Computed values

Within DFT (PBEsol), Pr4N3 (R-3m) is found to have a cell volume per atom of 20.4 Å³/atom. ordered Hg0.8Zn0.2Te (R3m) was studied in r²SCAN+rVV10, where its cell volume per atom equals 33.4 Å³/atom.